Simulation summary

KYS₂ (potassium yttrium sulfide) (space group R3̄m, rhombohedral) by r²SCAN+rVV10 => electrons' least distance to the next band, among the states near their edge 2.46 eV, electron mass in the lightest direction 0.52 mₑ, electron mass in the heaviest direction 0.73 mₑ, distance from the electrons' edge to the other spin's 0.00 eV, electrons' distance to the next band at their edge 2.90 eV, holes' least distance to the next band, among the states near their edge 0.00 eV